Simulation summary

Ga₂O₄Zn spinel was studied in r2SCAN, where its static dielectric constant equals 10.5. Experimentally, it has a static permittivity of 9.8 (spinel, at 9 GHz, depends on ceramic density).
Within r2SCAN, CdSe₇Y₄ [Cm] is found to have a static dielectric constant of 20.8.